Y2ZnS4 (Fd-3m) / HSE06+SOC / 900 K intrinsic carrier concentration 2.6e+15 per cm³
LiP (P21/c) / HSE06+SOC / 900 K intrinsic carrier concentration 1.1e+16 per cm³
magnesium mercury cadmium telluride (MgHg2CdTe4) (I-42m) / HSE06+SOC / 600 K intrinsic carrier concentration 2.5e+15 per cm³ / 900 K intrinsic carrier concentration 7.9e+16 per cm³
CaCdGe (P-62m) / r2SCAN+SOC (remark: The undoped crystal's own electrons and holes change the coefficient by 10 μV/K or more up to 10²⁰ per cm³ at 300 K, up to 10²⁰ at 600 K and up to 10²⁰ at 900 K, and the second set's often at heavier doping and lower temperature too. Those values, of which some even have their sign reversed, hang on the overlap, and on giving electrons and holes the same relaxation time. r2SCAN can close a real gap. HSE06 gives these bands no gap) / 300 K intrinsic carrier concentration 6.4e+19 per cm³ / 600 K intrinsic carrier concentration 9.7e+19 per cm³ / 900 K intrinsic carrier concentration 1.5e+20 per cm³